Calculated properties

At the PBE0-D3(BJ)//ωB97X-D3(BJ) level, the gas-phase dissociation HfCp2Br → HfCpBr + Cp (remark: not checked against measurements; a ground state's spin is unsure) shows a BDE at 0 K of 4.58 eV.